First-principles data

formula  space group  theory  effective hole mass parallel to the ab plane [mₑ]  hole effective mass along [001] [mₑ]
tetragonal CdFr2Br2Cl2  I4/mmm  r2SCAN+rVV10  2.9  8.5